First-principles data

With rev-vdW-DF2, we obtain for a (100)-oriented Sr2Pt2Sn surface in C2/c, monoclinic (film thickness 9.8 Å) (remark: doubtful) an average DOS within approximately ±0.2 eV of the Fermi level of 0.388 states/eV per atom.
With HSE06 hybrid DFT, we obtain for YHOSe in P21/m, monoclinic a cell volume per atom of 16.8 Å3/atom.